Cu2 Hg1 In2 S5 [No. 8]
functional: DFT (r2SCAN)
average Bader volume of Cu: 14.3 Å^3
average Bader volume of Hg: 24.6 Å^3
average Bader volume of In: 19.1 Å^3
average Bader volume of S: 26.0 Å^3

Ir1 Sn1 Ta6 [No. 200]
functional: DFT (r2SCAN)
Vzz(Ta): -14.7 ×10²¹ V/m²
quadrupole asymmetry parameter for tantalum: 0.85
Ta NQCC (absolute value): 1129 MHz
maximum tantalum nuclear quadrupole resonance (NQR) frequency: 223 MHz
Vzz(Ir): 0.00 ×10²¹ V/m²
Vzz(Sn): 0.00 ×10²¹ V/m²

Sc3Ti2NbN6 [C2/m]
functional: DFT (r2SCAN)
L* value: 70
CIELAB a*: 17
b*: 34
chroma C*: 38

Cu1 H1 O6 P2 [No. 15]
functional: r²SCAN+rVV10
hole DOS mass mdh: 7.0 m₀
effective density of states in the valence band at 300 K: 4.6e+20 per cm³
splitting of the top two valence bands: 0.48 eV

Li2US4 [Imma]
functional: DFT (r2SCAN)
splitting of the top two valence bands: 0.00 eV

Sc6MgSb2 [P-62m]
functional: DFT (r2SCAN)
shortest Sc–Mg distance: 2.90 Å
shortest Sc–Sb distance: 2.92 Å

Sc4Ir2Al [R-3m]
functional: DFT (r2SCAN)
real part of the dielectric function at 633 nm: 4.8
ε″(633 nm): 13

AuGeP [C2]
functional: r²SCAN shifted to the HSE06 gap
real part of the refractive index at 589 nm with the electric field 44° off the a axis: 4.55
refractive index along the b axis at 589 nm: 5.14
principal refractive index at 589 nm (axis inclined 15° to c): 5.63

Bi2 Cu2 O4 Sr1 Te2 [No. 139]
functional: r²SCAN+rVV10
average Bader volume of Sr: 15.7 Å^3
average Bader volume of Bi: 22.6 Å^3
average Bader volume of Cu: 13.9 Å^3
average Bader volume of O: 14.7 Å^3
average Bader volume of Te: 33.8 Å^3

Ga6 Mg5 Zn1 [No. 71]
functional: DFT (r2SCAN)
Vzz(Zn): -0.83 ×10²¹ V/m²
quadrupole asymmetry parameter for zinc: 0.33
Zn NQCC (absolute value): 2.46 MHz
maximum zinc nuclear quadrupole resonance (NQR) frequency: 0.723 MHz

C₁₆H₁₀AgClN₄O₆ [No. 2]
functional: r²SCAN+rVV10
shear elastic modulus: 6.3 GPa
elastic modulus: 17.1 GPa
ν: 0.36
crystallographic density Dx: 2.00 g/cc
bulk modulus (K): 16.2 GPa
universal elastic anisotropy (AU): 7.5

Zr4RuBi2 [I4/mcm]
functional: DFT (r2SCAN)
ΔHf: -0.5 eV per atom